Computed values

HSE06+D3 run on stannite Cu2CdSiTe4 (I-42m, no. 121) finished: calculated smallest direct band-gap energy Eg,dir = 1.48 eV, bandgap calculated with spin–orbit coupling (SOC) = 1.19 eV, mass density = 6.03 g/cc, decomposition energy (negative if stable) = -12 meV/atom [measured: density = 5.86 g/cm³ (stannite, 300 K, X-ray)]
r2SCAN+U run on β-FeMoO4 finished: calculated smallest direct band-gap energy Eg,dir = 1.80 eV
r2SCANh run on Bi2NiO6 (P4_2/mnm, no. 136) finished: calculated smallest direct band-gap energy Eg,dir = 0.47 eV, mass density = 8.53 g/cc, decomposition energy (negative if stable) = 37 meV/atom
HSE06 hybrid DFT run on U3O8(OH)2 (P-1) finished: calculated smallest direct band-gap energy Eg,dir = 4.08 eV
r2SCANh run on rhombohedral Al4C3 (R-3m) finished: calculated smallest direct band-gap energy Eg,dir = 2.98 eV, mass density = 3.00 g/cc, decomposition energy (negative if stable) = -237 meV/atom [measured: density = 2.95 g/cm³ (D71)]
HSE06 hybrid DFT run on pseudocubic Si3P4 (P-43m, no. 215) finished: calculated smallest direct band-gap energy Eg,dir = 1.09 eV
HSE06 hybrid DFT run on BaCaPb (Pnma) finished: calculated smallest direct band-gap energy Eg,dir = 0.66 eV, bandgap calculated with spin–orbit coupling (SOC) = 0.37 eV
HSE06 hybrid DFT run on NaSrTeF (P4/nmm, no. 129) finished: calculated smallest direct band-gap energy Eg,dir = 3.37 eV
HSE06 hybrid DFT run on half-Heusler ScAuSn finished: calculated smallest direct band-gap energy Eg,dir = 1.68 eV
HSE06 hybrid DFT run on PbBi4Te7 (P-3m1, no. 164) finished: calculated smallest direct band-gap energy Eg,dir = 0.87 eV [measured: band gap = 0.2 eV]
HSE06 hybrid DFT run on NbSbO5 (C2/c, no. 15) finished: calculated smallest direct band-gap energy Eg,dir = 4.22 eV, bandgap calculated with spin–orbit coupling (SOC) = 3.83 eV
HSE06 hybrid DFT run on TlGeS2 (Pnma, no. 62) finished: calculated smallest direct band-gap energy Eg,dir = 2.22 eV